Simulation summary

BaAg<sub>2</sub>GeSeS<sub>3</sub> (P1, triclinic) by r²SCAN+rVV10 shifted to the HSE06 gap -> calculated onset above band gap 1.31 eV, onset of direct absorption at 10 per μm 3.36 eV, direct absorption at 589 nm 0.21 per μm, efficiency of an ideal solar cell 0.5 μm thick by direct absorption 8.1 %
NpAsTe (P21/m) by r²SCAN+rVV10 -> largest spin moment within a sphere 3.68 μB
TaNb<sub>6</sub>Rh (Amm2, orthorhombic) by r²SCAN -> elastic constant (C11) 311 GPa, elastic constant (C12) 140 GPa, elastic constant (C13) 143 GPa, elastic constant (C22) 284 GPa, elastic constant (C23) 158 GPa, elastic constant (C33) 288 GPa
Y6Au2Zn (Immm) by r²SCAN -> absorption of a small sphere in water (400 to 700 nm) 24 μm²/μm³, absorption of a small sphere in water (700 to 1350 nm) 5.6 μm²/μm³